Within DFT-r2SCAN, Sc2InSe4 (Cmcm) is found to have a worst-axis resistivity scaling figure of merit ρ_0 × λ of 179 ×10⁻¹⁶ Ω m². Zr3PtAu2Al3 (P-62m) was studied in DFT-r2SCAN, where its worst-axis resistivity scaling figure of merit ρ_0 × λ equals 43.0 ×10⁻¹⁶ Ω m². SrRhCuSi2 (I-4m2) was studied in DFT-r2SCAN, where its worst-axis resistivity scaling figure of merit ρ_0 × λ equals 13.3 ×10⁻¹⁶ Ω m². Within DFT-r2SCAN, Y2MgCo2 (C2/c) is found to have a worst-axis resistivity scaling figure of merit ρ_0 × λ of 79.6 ×10⁻¹⁶ Ω m². Nb5Si3 (P63/mcm) was studied in DFT-r2SCAN, where its worst-axis resistivity scaling figure of merit ρ_0 × λ equals 34.0 ×10⁻¹⁶ Ω m². CaMgRh (Imma) was studied in DFT-r2SCAN, where its worst-axis resistivity scaling figure of merit ρ_0 × λ equals 20.2 ×10⁻¹⁶ Ω m². Within DFT-r2SCAN, La5Sn3C (P63/mcm) is found to have a worst-axis resistivity scaling figure of merit ρ_0 × λ of 106 ×10⁻¹⁶ Ω m² and a spin polarisation of the current of -76 %. Within r²SCAN+rVV10, La8GaBi5 (I-4) is found to have a worst-axis resistivity scaling figure of merit ρ_0 × λ of 69.4 ×10⁻¹⁶ Ω m² and a spin polarisation of the current of 54 %. Y5Cu2Ga (I4/mcm) was studied in DFT-r2SCAN, where its worst-axis resistivity scaling figure of merit ρ_0 × λ equals 21.9 ×10⁻¹⁶ Ω m² and its spin polarisation of the current equals 1 %. Within DFT-r2SCAN, ThIr2Ge2 (P4/nmm) is found to have a worst-axis resistivity scaling figure of merit ρ_0 × λ of 46.7 ×10⁻¹⁶ Ω m². Within DFT-r2SCAN, NiCu3 (R-3m) is found to have a worst-axis resistivity scaling figure of merit ρ_0 × λ of 7.98 ×10⁻¹⁶ Ω m². GdFe4Al8 (I4/mmm) was studied in DFT-r2SCAN, where its worst-axis resistivity scaling figure of merit ρ_0 × λ equals 27.0 ×10⁻¹⁶ Ω m² and its spin polarisation of the current equals 23 %. NiAs (P-6m2) was studied in DFT-r2SCAN, where its worst-axis resistivity scaling figure of merit ρ_0 × λ equals 10.1 ×10⁻¹⁶ Ω m². Sc3Pt4In (R-3m) was studied in DFT-r2SCAN, where its worst-axis resistivity scaling figure of merit ρ_0 × λ equals 12.5 ×10⁻¹⁶ Ω m². CaY2Pd3Al3 (Amm2) was studied in DFT-r2SCAN, where its worst-axis resistivity scaling figure of merit ρ_0 × λ equals 25.2 ×10⁻¹⁶ Ω m². Within DFT-r2SCAN, LaNiIrAl5 (Imm2) is found to have a worst-axis resistivity scaling figure of merit ρ_0 × λ of 24.6 ×10⁻¹⁶ Ω m². CrZn5 (Cmmm) was studied in DFT-r2SCAN, where its worst-axis resistivity scaling figure of merit ρ_0 × λ equals 15.8 ×10⁻¹⁶ Ω m². Within DFT-r2SCAN, La3Pt2AgIn3 (P-62m) is found to have a worst-axis resistivity scaling figure of merit ρ_0 × λ of 48.3 ×10⁻¹⁶ Ω m². Within DFT-r2SCAN, TiPt3 (Pmmn) is found to have a worst-axis resistivity scaling figure of merit ρ_0 × λ of 23.9 ×10⁻¹⁶ Ω m². Within DFT-r2SCAN, ZrPtAl (P-62c) is found to have a worst-axis resistivity scaling figure of merit ρ_0 × λ of 59.6 ×10⁻¹⁶ Ω m². Within DFT-r2SCAN, BaCa2Al2Ge2 (Immm) is found to have a worst-axis resistivity scaling figure of merit ρ_0 × λ of 281 ×10⁻¹⁶ Ω m². Within DFT-r2SCAN, Ni12PtGa3 (P4/mmm) is found to have a worst-axis resistivity scaling figure of merit ρ_0 × λ of 20.4 ×10⁻¹⁶ Ω m² and a spin polarisation of the current of 48 %. Within DFT-r2SCAN, Mg6Zn5 (C2/m) is found to have a worst-axis resistivity scaling figure of merit ρ_0 × λ of 13.5 ×10⁻¹⁶ Ω m². Within DFT-r2SCAN, Pt3In5Sn (C2/c) is found to have a worst-axis resistivity scaling figure of merit ρ_0 × λ of 13.8 ×10⁻¹⁶ Ω m².